First-principles data

orthorhombic CdAsP in I212121, temperature: 300; r2SCAN; phonon thermal conductivity along the c axis at 300 K from r2SCAN Boltzmann transport calculations: 5.58 W/(m K)